DFT results

PtAu3 [P4/mmm] by r2SCAN => volume 16.9 Å³ per atom
ScBiS2 [C2/c, monoclinic], uniaxially strained by -1.6% along [010] by PBEsol => volume 23.7 Å³ per atom